{"formula": "C₁₄H₁₄Cl₂N₄Zn(100)", "sg": "P2₁, monoclinic", "case": "terminated by H (out of CH₂), with H (out of NH), H, a half layer of C, C, N (out of NH), Cl, CH (out of CH₂) and CH₃ beneath, from the bulk band edges", "xc": "HSE06", "EA [eV]": 1.03}